DFT results

AlBN2 (010) surface in Cm, no. 8, slab thickness = 5.3 Å by r²SCAN => IP 5.18 eV
tetragonal tin monoxide, atomically thin sheet, N = 3 layers by vdW-DF-cx => IP 4.17 eV [experiment: SnO (P4/nmm): ionisation energy 4.65 eV (film, p-type, measured in air, photoelectron spectroscopy in air)]